MoTe2 (molybdenum ditelluride), two-dimensional crystal, two layers, parallel, Te over a hollow; HSE06 (remark: doubtful); electron affinity 3.6 eV
ZrSSe, two-dimensional crystal, two layers, parallel, S over Zr; HSEsol (remark: doubtful); electron affinity 5.3 eV
WTe2 (tungsten ditelluride), two-dimensional crystal, two layers, parallel, Te over Te; PBE; electron affinity 3.6 eV
SnS2 (tin disulfide), two-dimensional crystal, two layers, turned 180°, S over S; LDA; electron affinity 5.6 eV
WSSe, two-dimensional crystal, two layers, turned 180°, S over W; r2SCAN+rVV10 (remark: doubtful); electron affinity 3.4 eV
WSeTe, sheet, two layers, turned 180°, Se over a hollow; HSE06@PBE (remark: doubtful); electron affinity 2.9 eV
SnSSe, two-dimensional crystal, two layers, turned 180°, Se over S; LDA (remark: doubtful); electron affinity 5.9 eV
MoSSe, two-dimensional crystal, two layers, parallel, Se over S; PBE+D3(BJ) (remark: doubtful); electron affinity 4.9 eV
ordered In0.5Ga0.5S, two-dimensional crystal, two layers, parallel, S over Ga; PBE+D3 (remark: doubtful); electron affinity 4.3 eV
PbI2 (lead iodide), two-dimensional crystal, two layers, parallel, I over I; PBE+D3(BJ); electron affinity 3.8 eV
InGaSSe, sheet; vdW-DF2 (remark: doubtful); electron affinity 4.3 eV
AsSbSe2Te, two-dimensional crystal, two layers, turned 180°, Se over As; vdW-DF-cx (remark: doubtful: the k-points may have missed a band edge, or a crossing of bands); electron affinity 4.9 eV